Simulation summary

[ωB97M-V//r2SCAN+rVV10 with a CCSD(T) cluster correction] Si(100) 2×1 with both atoms of every dimer bearing one H, etch step (*Si)2(*SiH)Si(OH) + H2O(g) → (*Si)2Si(OH)2 + *SiH2 (H2O breaking the Si-Si dimer bond), periodic surface cell, 1.18 nm² in area (remark: not checked against measurements): reactant adsorption energy before reaction (negative means binding) = -0.41 eV, ΔE_rxn (separated reactants → product) = -1.16 eV
[rev-vdW-DF2//r2SCAN+rVV10] low-cristobalite SiO₂(101) with 4.9 single silanol groups per square nanometre, reaction O-SiMe3* + InMe3 → O-InMe2* + SiMe4 (inhibitor's displacement; following O-H* + SiMe3(NMe2) → O-SiMe3* + HNMe2; the grafted Si is bonded to one O of the surface), slab model with a 1.63 nm² lateral cell (remark: not checked against measurements): reactant adsorption energy (negative if bound) = -0.76 eV, ΔE_rxn from the separated reactants to the separated products = -0.24 eV, reaction energy ΔE, separated reactants → adsorbed products (before desorption) = -0.66 eV, desorption energy of the gaseous product = 0.42 eV